Calculated properties

gas-phase dissociative electron attachment e⁻ + HNEt2 → CH3CH2NHCH2⁻ + CH3, parent molecule: diethylamine / CCSD(T)//ωB97X-D3(BJ) (remark: not checked against measurements) / minimum energy thermochemically required for the reaction at 0 K 3.79 eV
gas-phase silylation TS for Zn(C2H5)2 + Si2H6 → Zn(C2H5)(SiH3) + SiH3CH2CH3, singlet pathway / ωB97X-D3(BJ) / magnitude of the imaginary vibrational frequency 212 1/cm / Zn–Si distance for the extra bond between the two reactants 2.42 Å / Mayer bond index of the additional Zn–Si bond joining the two reactants 0.42 / sum of Hirshfeld charges on the atoms of the first reactant 0.10 e